DFT results

| compound | symmetry | case | theory | remark | full width at half maximum of the emission band at 300 K for hole capture at charge -1 [eV] |
|---|---|---|---|---|---|
| Al7BN8 | Cm | Fe substitutional on B (FeB), an ordered alloy | DFT-HSE06 | this method missed its lab check on levels | 0.61 |